Calculated properties

Calculations on gallium vanadate (No. 148) with r²SCAN+rVV10 yield a magnetic moment of 0.00 μB/atom.
Calculations on Fe6Ge2B (No. 189) with r2SCAN yield a magnetic moment of 1.52 μB/atom.